Simulation summary

According to LAK, B6 Mn2 Sc1 (Immm) (remark: doubtful: it includes the strain energy of another functional's geometry) has an E_form of -0.4 eV/atom.

At the PET-OMat-S (machine-learned potential) level, Al2TeS (P4/mmm) shows an E_form of -0.2 eV/atom.

At the vdW-DF-C09 level, Fe1 Mg2 N4 P1 (Fmm2) (remark: doubtful: it includes the strain energy of another functional's geometry) shows an E_form of -0.8 eV/atom.

According to LDA, Br1 H2 La1 (R-3m) (remark: doubtful: it includes the strain energy of another functional's geometry) has an E_form of -1.3 eV/atom.

At the LDA level, In1 Na4 Sc1 Te8 Y2 (C2/m) (remark: doubtful: it includes the strain energy of another functional's geometry) shows an E_form of -1.1 eV/atom.

At the PBEsol level, KZnP (P-6m2) shows an E_form of -0.4 eV/atom.

According to PBEsol, Co1 La1 Sn6 (P4/mmm) has an E_form of -0.2 eV/atom.

According to HSE06, Cu1 Ga1 U1 (P-62m) (remark: doubtful: it relaxed to a cell whose proportions differ from the given one's by over 8%) has an E_form of -0.4 eV/atom.

According to TM, Al5 Ni1 Ta1 Ti1 (P4/mmm) (remark: doubtful: it includes the strain energy of another functional's geometry) has an E_form of -0.3 eV/atom.

According to HSE06, Co1 Pt1 Ta1 Zn1 (F-43m) (remark: not the ground state; doubtful: it includes the strain energy of another functional's geometry) has an E_form of -0.6 eV/atom.

At the PET-OMat-S (machine-learned potential) level, Pb2MgSbBi (Cmc21) shows an E_form of -0.1 eV/atom.

At the LDA level, Sc2Y2GaAs5 (R-3m) (remark: doubtful: it includes the strain energy of another functional's geometry) shows an E_form of -1.2 eV/atom.

According to OFR2, dititanium carbide (P-3m1) has an E_form of -0.7 eV/atom.

According to SCAN, Ca1 O6 Rh2 (P-31m) (remark: doubtful: it includes the strain energy of another functional's geometry) has an E_form of -1.4 eV/atom.

At the rev-vdW-DF2 level, Hf2 Sn3 Te10 (C2/m) shows an E_form of -0.4 eV/atom.

According to LDA, Fe2 Nb1 Zr3 (P4/mmm) has an E_form of -0.2 eV/atom.

At the SevenNet-0+D3(BJ) (machine-learned potential) level, Al1 As1 Ga6 P6 (R3m) shows an E_form of -0.4 eV/atom.

According to PBEsol, Co3 O6 Rb1 (C2/m) has an E_form of -1.3 eV/atom.

At the r2SCAN level, Hf1 O1 Y3 (Pm-3m) shows an E_form of -1.1 eV/atom.

At the LDA level, Ba1 Bi4 O8 Sr1 (Cm) (remark: doubtful: it includes the strain energy of another functional's geometry) shows an E_form of -1.9 eV/atom.

At the PBEsol level, Br3 Pb1 Tl1 (I4/mcm) shows an E_form of -0.9 eV/atom.

At the r2SCAN+D4 level, Li4UO5 (I4/m) shows an E_form of -2.7 eV/atom. In experiments on Li4UO5 (I4/m), the formation enthalpy is -2639.4 kJ/mol (298.15 K, solution calorimetry).

According to HSE06, As1 La3 S1 (P21/m) has an E_form of -1.6 eV/atom.

At the MS-B86bl level, Ru2 Te3 (R-3) (remark: doubtful: it includes the strain energy of another functional's geometry) shows an E_form of -0.2 eV/atom.